[DFT-PBEsol] trigonal Ge2C [#156], at a pressure of 4 GPa: calculated band gap = 0.00 eV
[DFT-PBEsol] tetragonal RuCuAl [#107]: volume = 12.8 Å³ per atom
[DFT (r2SCAN)] rhombohedral YBiAl2O6 [#155]: energy of formation = -2.92 eV per atom
[PBE+D3(BJ)] hexagonal NbSSe [#187], +3% [0001] uniaxial strain, lateral dimensions fixed: mean distance to the nearest neighbour = 2.522 Å, shortest distance from Nb to its first shell of neighbours = 2.464 Å, longest distance from Nb to its first shell of neighbours = 2.602 Å